First-principles data

non-crystalline HfO2 with 6.7 surface OH groups per square nanometer, (cyclopentadienyl)tris(dimethylamido)hafnium adsorbed on a full inhibitor layer of trimethoxy(phenyl)silane (bound by SiPh(OMe)3 + H* → SiC8H11O2* + CH4O; 2.5 per nm²), A = 1.19 nm² per cell by transition-state theory on optB88-vdW//r2SCAN+rVV10 (remark: not checked against measurements; one patch of a glass that a learned potential made; with estimated vibrations) -> Arrhenius desorption activation energy of the intact molecule at 250 °C 0.95 eV, log10 k_des (k_des in s⁻¹) for desorption of the intact molecule at 150 °C 7.8, log10 k_des (k_des in s⁻¹) for desorption of the intact molecule at 250 °C 9.9, log10 k_des (k_des in s⁻¹) for desorption of the intact molecule at 350 °C 11.4
non-crystalline Al2O3 with 7.2 surface OH groups per square nanometer, MoO2Cl2 adsorbed on a full inhibitor layer of butylsilane (bound by SiH3(nBu) + H* → SiC4H11* + H2; 2.7 per nm²), A = 1.11 nm² per cell by transition-state theory on optB88-vdW//r2SCAN+rVV10 (remark: not checked against measurements; one patch of a glass that a learned potential made; the slab has a lower form; with estimated vibrations) -> Arrhenius desorption activation energy of the intact molecule at 400 °C 0.83 eV, log10 k_des (k_des in s⁻¹) for desorption of the intact molecule at 250 °C 10.2, log10 k_des (k_des in s⁻¹) for desorption of the intact molecule at 400 °C 12.0, log10 k_des (k_des in s⁻¹) for desorption of the intact molecule at 550 °C 13.1